First-principles data

indium phosphide (space group F-43m), H_i at the P core of the Lomer edge dislocation, Burgers vector 1/2⟨110⟩, line along ⟨110⟩, glide plane (001), core structure: 5/7 ring, one defect per 16.7 Å of line | r2SCAN meta-GGA (remark: the crystal between the cell's cores is strongly sheared) | nearest-neighbour distance of H in the bulk, charge state +1: 1.42 Å | Löwdin partial charge of H in the bulk for the +1 charge state: -0.02 e